Calculated properties

Compound, Space group, Case, Method, Remark, Surface energy γ [J m-2]
Mn6Co5Ni, Immm, "(001) surface, 6.0 Å film", MEAM (force field), -, 1.74
(010) monoclinic Ca5S4Se surface, C2/m, d_slab = 6.0 Å, PBEsol+D3, doubtful: it includes the strain energy of another functional's geometry, 1.28
(100) orthorhombic GaAlSb2 surface, Pmn21, d_slab = 8.7 Å, rev-vdW-DF2, doubtful: it includes the strain energy of another functional's geometry, 0.57
Sr2AlBiO6, I4/m, "(100) surface, 5.6 Å film", DFT-HSE06, -, 0.92
(010) orthorhombic CoNiAl3 surface, Imm2, d_slab = 3.6 Å, DFT-PBEsol, -, 1.90
(010) monoclinic NaAlAsO4F surface, C2/c, d_slab = 8.5 Å, DFT-r2SCAN, -, 2.52
Sr3Pt4Ge2, C2/m, "(001) surface, 8.5 Å film", DFT-HSE06, doubtful: it includes the strain energy of another functional's geometry, 0.81
Sc5AsSe5, C2/m, "(100) surface, 11.4 Å film", MACE-MPA-0 (machine-learned potential), -, 1.06
(001) monoclinic CsZnBr3 surface, C2/m, d_slab = 11.6 Å, PET-MAD-S 1.6 (machine-learned potential), -, 0.08
(010) orthorhombic YB2C surface, Pbam, d_slab = 3.4 Å, DFT-HSE06, doubtful: it includes the strain energy of another functional's geometry, 2.59
(11-20) rhombohedral RhTeS2 surface, R-3m, d_slab = 8.8 Å, GAM, doubtful: it includes the strain energy of another functional's geometry, 0.38
Sc8FeCu2, C2/m, "(110) surface, 13.4 Å film", DFT-r2SCAN, -, 1.52
(100) orthorhombic Na4LiI5 surface, Immm, d_slab = 4.4 Å, r2SCAN+D4, -, 0.22
(001) monoclinic Sr2ZnO3 surface, C2/c, d_slab = 11.8 Å, DFT-HSE06, -, 0.98
(100) orthorhombic Pd3In2Sb surface, Cmcm, d_slab = 12.2 Å, SOGGA, doubtful: it includes the strain energy of another functional's geometry, 1.18
Zr5Rh4Cu, P4/mmm, "(110) surface, 7.0 Å film", PET-OMAD-S (machine-learned potential), -, 1.55